We ran r2SCAN meta-GGA on LaNiPtSn2 in P21/m and found that its Ni quadrupolar coupling constant C_Q (absolute value) is 8.78 MHz and its frequency of the uppermost Ni NQR line is 4.64 MHz.
When orthorhombic CuSbOTe in Pbcm is calculated with r2SCAN meta-GGA, the V/N is 20 Å^3/atom.